DFT results

[r2SCAN] ordered Ba0.5Sr0.5Ni3 (space group R-3m, no. 166), at 4 GPa: change in volume = -4.653 %
[r2SCAN] BiNiNO (space group P4/nmm, no. 129), at 3 GPa: change in volume = -2.572 %
[r2SCAN] Ti2Ag3 (space group I4/mmm), at 5 GPa: change in volume = -3.812 %
[r2SCAN] RhBa3C3N3 (space group P6_3/m, no. 176), at 2 GPa: change in volume = -3.443 %